According to PBE0, Eu₂O₆S (C2/c) has a Debye characteristic temperature of 394 K. Experiment gives it a Debye temperature of 360 K (powder, calorimetric, common value for Y, La and Eu compounds, +/-50 K, heat-pulse calorimetry).